First-principles data

Crystal & Symmetry & Case & Theory & Remark & Result \\
\hline
LaTi$_{2}$Zn & #123 & - & hybrid DFT (HSE06) & doubtful & density of states N(E) averaged over approximately E$_{F}$ ± 0.2 eV 0.586 states/eV per atom \\
Co$_{3}$Al$_{2}$Ge$_{2}$ & #71 & under biaxial strain of -1% in the (100) plane & DFT (PBEsol) & - & average volume per atom 12.5 Å^3/atom \\
Cu$_{3}$Te$_{2}$ & #155 & lattice parameters set to Pd$_{3}$Te$_{2}$ values & MS-B86bl & - & calculated band gap 0.00 eV \\
NaK2I3 & P-3m1 & - & DFT (PBEsol) & - & Debye temperature derived from elastic moduli 138.2 K \\
CsZnI$_{3}$ & #36 & - & DFT-LDA & - & bulk modulus 13 GPa \\
CaInFeF$_{6}$ & #149 & - & r²SCANh & - & calculated band gap 2.46 eV \\
Cd$_{4}$SeTe$_{3}$ & #115 & - & DFT (PBEsol) & without LO-TO splitting & highest phonon wavenumber at q = 0 (without LO–TO splitting) 169 cm^-1 \\
SrCaAg$_{2}$Ga$_{2}$ & #164 & - & MACE-MPA-0 (machine-learned potential) & - & arithmetic mean of the Voigt and Reuss shear moduli 19.72 GPa; Young's modulus (Voigt–Reuss–Hill average) 49.91 GPa; C11 80.43 GPa; C12 31.48 GPa; C13 23.18 GPa; C33 34.91 GPa \\
InGa$_{5}$B$_{2}$Sb$_{8}$ & #160 & ε_[11$\bar{2}$0] = -1%, uniaxial & DFT (r2SCAN) & - & average volume per atom 26.7 Å^3/atom \\
Cs$_{3}$K$_{2}$AuSb$_{2}$ & #166 & under biaxial strain of +2.4% in the (0001) plane & optB88-vdW & - & energy difference ΔE with respect to the unstrained lattice 5.881 meV/atom; average in-plane stress (σ$_{xx}$ + σ$_{yy}$)/2 (tensile > 0) 0.891 GPa \\
TaCoGe & #129 & - & HISS & - & density of states N(E) averaged over approximately E$_{F}$ ± 0.2 eV 0.233 states/eV per atom \\
Ni$_{5}$PtCo$_{2}$ & #139 & - & vdW-DF-cx & doubtful: it includes the strain energy of another functional's geometry & mixing energy relative to Ni$_{3}$Co and Pt$_{3}$Co in the Pm$\bar{3}$m structure -8.702 meV/atom \\